formula, symmetry, case, functional, result
Cr-Fe-Al compound CrFe₅Al₂, "I4/mmm, tetragonal", +1.2% uniaxial strain along [001], LDA, strain energy E_s 0.738 meV per atom; applied uniaxial stress (σ > 0 for tension) 1.711 GPa
ordered Al₀.₅In₀.₅B₄P₃Sb₂, "Pm, monoclinic", -1% uniaxial strain along [010], r2SCAN, strain energy E_s 1.128 meV per atom; applied uniaxial stress (σ > 0 for tension) -2.155 GPa
WMo₅N₃ (tungsten molybdenum nitride), "P3m1, trigonal", +1% biaxial strain in the (0001) plane, PET-MAD-S 1.6 (machine-learned potential), strain energy E_s 3.113 meV per atom; average of the two in-plane principal stresses (tension taken as positive) 4.185 GPa
Pb₃Sn₂SSe₄, "R3m, rhombohedral", -4.5% biaxial strain in the (0001) plane, r2SCAN, strain energy E_s 29.15 meV per atom; average of the two in-plane principal stresses (tension taken as positive) -3.697 GPa